First-principles data

With DFT (r2SCAN), we obtain for ordered Ba0.5Sr0.5HfO3 [Imm2, no. 44] (under 5 GPa pressure) (remark: without LO-TO splitting) a top optical phonon of 846 cm⁻¹.